Simulation summary

hexagonal Nb5Ga4 in P63/mcm, Si_Ga defect (9-fold site), 1 in 16
functional: PBEsol
substitution energy: -0.75 eV